SnSiGeO₆ (P1, #1) was studied in vdW-DF, where its mixing energy relative to SnGe₂O₆ and SnSi₂O₆ in the C2 structure equals 7.725 meV/atom.